Computed values

DFT-r2SCAN predicts that Cu diffusion along the Σ11 (332)[1-10] symmetric tilt grain boundary in fcc Al (remark: this method missed its lab check; may depend on the cell's width) has a migration barrier of the Cu interstitial or interstitialcy (along [11-3]) of 1.55 eV. DFT-r2SCAN gives copper impurity diffusion along the Σ7 [-111](321) STGB of FCC rhodium (remark: this method missed its lab check; may depend on the cell's width) a migration barrier of the Cu interstitial or interstitialcy (along [1-45]) of 2.06 eV.